Calculated properties

GeNb2SiTa2 [P4mm, tetragonal] / optB86b-vdW / formation energy: -0.37 eV atom⁻¹
AlBa2Zn [P4/mmm, tetragonal] / hybrid DFT (HSE06) / elastic constant C13: 14.58 GPa / elastic constant C33: 37.53 GPa / elastic constant C44: 21.35 GPa / ν_VRH: 0.202 / polycrystalline longitudinal elastic wave velocity vl: 3.212 km s⁻¹ / transverse elastic wave velocity in the polycrystal: 1.964 km s⁻¹